First-principles data

| crystal | case | theory | remark | passivation reaction energy (negative if exothermic) exchanging atoms with orthorhombic S8 and N2 molecules (Fermi level at mid-gap of Si0.75Ge0.25) [eV] |
|---|---|---|---|---|
| N dangling bond (backed by two Si) with S in place of the N near the interface of nitrided SiO2 on Si0.75Ge0.25(110) strained to Si | d_int = 0.2 Å (in Si0.75Ge0.25, from interface #2) | HISS | one site in one model; the defect moves or rebonds away from this site; not checked against measurements | 0.03 |